compound & symmetry & case & theory & remark & result & measured \\
\hline
B3 C1 Hf2 Zr4 & C2, monoclinic & - & r2SCAN meta-GGA & - & average volume per atom 16.6 Å³ per atom & - \\
MoCu intermetallic & P2$_{1}$/m, monoclinic & on the lattice of MoAg & DFT (PBEsol) & - & e-ph coupling constant 0.495; conduction-electron mean free path at 300 K 4.861 nm & - \\
MgCeCo$_{2}$P$_{2}$ (magnesium cerium cobalt phosphide) & P-3m1, trigonal & - & BEEF-vdW & without LO-TO splitting & ω$_{max}$(Γ) 392 1/cm & - \\
Heusler MnCo$_{2}$Sn & - & - & revTPSS & - & electronic density of states near the Fermi level (within about 0.2 eV) 0.354 states/eV per atom; average Fermi velocity 5.164 10⁵ m/s; spin polarization near E$_{F}$ 70.15 %; maximum spin magnetic moment on a single atom 3.176 μ_B & ordered moment = 3.6 μB (L2_1, for Mn) \\
Li4Ta3NbO12 & Im-3m & - & DFT (PBEsol) & without LO-TO splitting & ω$_{max}$(Γ) 954 1/cm & - \\
HgInF$_{5}$ (mercury indium fluoride) & Cmcm, orthorhombic & - & DFT (PBEsol) & - & Debye temperature (elastic) 211.8 K & - \\
anatase TiO2 & I41/amd & +1.5% uniaxial strain along [100] & r2SCAN meta-GGA & - & unit-cell edge length c 9.506 angstrom; mass density 3.863 g/cm3; nearest-neighbor distance averaged over all atoms 1.937 angstrom; smallest first-neighbour distance of titanium 1.928 angstrom; largest Ti–ligand distance in the first coordination shell 1.999 angstrom; average lateral strain -0.548 % & unstrained TiO2 (anatase, I41/amd): a = 3.785, c = 9.513 Å (powder, diffraction database), density = 3.894 g/cm³ (298 K, X-ray density from lattice parameters) \\
Hg1 Na1 S4 Sb1 & I-4, tetragonal & - & PET-MAD-S 1.6+D3(BJ) (machine-learned potential) & - & lowest zone-center optical phonon frequency (negative if imaginary) 32.95 1/cm & - \\
Hg2 S2 Se2 Ti1 & Fmm2, orthorhombic & - & PBEsol+DMFT & - & max. long-lived d moment (PM state) 0.035 μ_B; largest unscreened (instantaneous) d-shell local moment 1.481 μ_B & - \\
LaIrCu intermetallic & P-6m2, hexagonal & - & GAM & doubtful: it relaxed to a cell whose proportions differ from the given one's by over 8%; without LO-TO splitting & ω$_{max}$(Γ) 187 1/cm & - \\
Ca1 N1 P1 & P2$_{1}$/m, monoclinic & - & HSE06 hybrid DFT & without LO-TO splitting & ω$_{max}$(Γ) 990 1/cm & - \\
beryllium selenide & P4$_{2}$/mnm, tetragonal & - & HSE06 hybrid DFT & - & calculated energy gap 3.72 eV & BeSe (F-43m): band gap = 4.0 eV \\
TiV$_{2}$Rh$_{9}$ intermetallic & P-3m1, trigonal & - & GAM & - & electronic density of states near the Fermi level (within about 0.4 eV) 0.843 states/eV per atom & - \\
Ag2 Ge1 Hg1 Te4 & I-4, tetragonal & - & MACE-MPA-0 (machine-learned potential) & - & lowest zone-center optical phonon frequency (negative if imaginary) 27.45 1/cm & - \\
Hf3CN2 & Immm & on the lattice of Ti3CN2 & BEEF-vdW & - & calculated energy gap 0.00 eV & - \\
Si5C2Ge3 & Cm & - & DFT-LDA & - & formation enthalpy 0.18 eV per atom & - \\
Y$_{2}$In$_{2}$GaN$_{5}$ (yttrium indium gallium nitride) & R-3m, rhombohedral & - & DFT (PBEsol) & - & average volume per atom 12.6 Å³ per atom & - \\
KZnHgAlS4 & C2 & - & r²SCAN+D3(BJ)+SOC & doubtful: the cell and its end members may not have kept one structure & energy of mixing ΔE$_{mix}$ (reference states: KHg$_{2}$AlS$_{4}$ and KZn$_{2}$AlS$_{4}$, both in space group I222) 7.181 meV per atom & - \\
Hf$_{4}$Mo intermetallic & R-3m, rhombohedral & - & HSE06 hybrid DFT & - & calculated energy gap 0.00 eV & - \\
SnPtS2Te2 & P3m1 & +2% biaxial strain in the (0001) plane, other dimensions held & HSE06+D3(BJ) & - & electronic density of states near the Fermi level (within about 0.2 eV) 0.167 states/eV per atom & - \\
ordered Mg$_{0.75}$Hg$_{0.25}$Se & P-43m, cubic & - & HSE06 hybrid DFT & - & calculated energy gap 2.30 eV & - \\
Sr$_{2}$PdH$_{4}$ (strontium palladium hydride) & I4/mmm, tetragonal & - & SevenNet-0 (machine-learned potential) & - & average volume per atom 15.6 Å³ per atom & - \\
CsNaPdH$_{2}$ (cesium sodium palladium hydride) & I4mm, tetragonal & +1.5% biaxial strain in the (001) plane, other dimensions held & MACE-MPA-0 (machine-learned potential) & - & energy difference ΔE with respect to the unstrained lattice 1.026 meV per atom; average of the two in-plane principal stresses (tension taken as positive) 0.466 GPa & - \\
magnesium cyanamide & R-3m, rhombohedral & -1.6% uniaxial strain along [11-20] & PET-MAD-S 1.6 (machine-learned potential) & - & average volume per atom 10.8 Å³ per atom & - \\
C1 N2 Nb3 W1 & Imm2, orthorhombic & - & HSE06 hybrid DFT & - & electronic density of states near the Fermi level (within about 0.2 eV) 0.280 states/eV per atom & - \\
TiZn2Ga & P4/mmm & on the lattice of VZn2Ga & r2SCAN meta-GGA & without LO-TO splitting & ω$_{max}$(Γ) 317 1/cm & - \\
Mo$_{2}$WAl intermetallic & Fm-3m, cubic & - & HSE06 hybrid DFT & - & calculated energy gap 0.00 eV & - \\
WTiMo2Te8 & Pmm2 & at 1 gigapascals & r²SCAN+rVV10 & - & average volume per atom 25.3 Å³ per atom & - \\
BaCdAg$_{2}$Zn intermetallic & F222, orthorhombic & - & HISS & - & calculated energy gap 0.00 eV & - \\
MgZn$_{2}$S$_{3}$ (magnesium zinc sulfide) & P3m1, trigonal & - & HSE12 & - & calculated direct band gap 3.931 eV & - \\
ScBiV2O8 & I-4m2 & - & r2SCAN meta-GGA & - & formation enthalpy -2.63 eV per atom & - \\
BaAgBr$_{6}$ (barium silver bromide) & R-3m, rhombohedral & - & r2SCAN meta-GGA & - & average volume per atom 31.7 Å³ per atom & - \\